{"formula": "ferroelectric o-phase (Pca21) HfO2 (111) layer between two grounded Ru (0001) contacts", "case": "6 cation planes thick, hcp Ru strained to fit the film, abrupt single-domain model, polarization counted from cubic fluorite, with 1/2 O added and 1/2 H added for each outermost cation at its top interface, polarized toward the top interface, at the interface that the polarization points toward", "xc": "r2SCAN+rVV10", "remark": "not checked against measurements", "2D density of Hf(film)···Ru(electrode) close contacts [per nm²]": 29.0, "length of the shortest contact between hafnium in the film and ruthenium in the electrode [Å]": 2.97, "mean separation of film Hf and electrode Ru atoms in contact across the interface [Å]": 3.52}